## rutile tin dioxide
PBE results
mean electron mass: 0.16 electron masses
measured: electron mass 0.3 m_e (density-of-states)

## monoclinic W2MoS3Se3 (space group #8), +1.6% biaxial strain in the (001) plane
PET-OMat-S+D3(BJ) (machine-learned potential) results
volume: 19.3 Å³ per atom

## hexagonal Mn6IrNi (space group #187)
PBE results
volume: 11.3 Å³ per atom

## tetragonal ordered Cd0.5Zn0.5Te (space group #115), +2.4% biaxial strain in the (110) plane
PBE results
mean electron mass: 0.07 electron masses

## BaSrTi2O6 (space group Fm-3m), -3% uniaxial strain along [111]
PBEsol results
energy relative to the unstrained cell: 10.62 meV/atom
uniaxial stress, positive in tension: -9.383 GPa

## tetragonal SnCuO2 (space group #99)
LDA results
density of states within about 0.2 eV of the Fermi level: 0.417 states/eV per atom
mean Fermi velocity: 3.390 10⁵ m/s

## cubic In4Si3O12 (space group #220)
PBEsol results
energy of formation: -2.01 eV per atom

## TiSnNbS6 (space group P3m1), -1% uniaxial strain along [11-20]
PBE+D3(BJ) results
density of states within about 0.2 eV of the Fermi level: 0.291 states/eV per atom
energy relative to the unstrained cell: 0.945 meV/atom
uniaxial stress, positive in tension: -1.432 GPa

## rhombohedral LiBiPb2O6 (space group #146), -1.5% biaxial strain in the (0001) plane
PBEsol results
lattice constant a: 5.674 Å
lattice constant c: 14.78 Å
density: 8.780 g/cm³
mean distance to the nearest neighbour: 2.166 Å
shortest distance from O to its first shell of neighbours: 2.134 Å
longest distance from O to its first shell of neighbours: 2.362 Å

## tetragonal ZnSnO2 (space group #99), at 2 GPa
r²SCAN+D3(BJ) results
calculated smallest direct gap: 1.845 eV

## KNbNCl (space group P-6m2)
PBEsol results
density: 4.630 g/cm³
mean distance to the nearest neighbour: 2.451 Å
lattice constant a: 3.129 Å
lattice constant c: 15.35 Å
mean distance from the K site to its 3 nearest neighbours: 2.641 Å

## monoclinic YScAlN3 (space group #13), at 15 GPa
HSE06 results
calculated band gap: 1.19 eV

## hexagonal SnCdTe2 (space group #187)
PBE+D3(BJ) results
density: 5.419 g/cm³
mean distance to the nearest neighbour: 2.873 Å
lattice constant a: 4.479 Å
lattice constant c: 17.15 Å
mean distance from the Cd site to its 3 nearest neighbours: 2.742 Å

## tetragonal scandium tantalate (space group #115)
MS2 results
remark: doubtful: it includes the strain energy of another functional's geometry
energy of formation: -3.21 eV per atom

## BaAg2ZrTe4 (space group Cmm2)
PBEsol results
calculated smallest direct gap: 1.499 eV

## wurtzite lithium iodide
PBE results
static permittivity: 5.2
measured: LiI (Fm-3m): static permittivity 16.85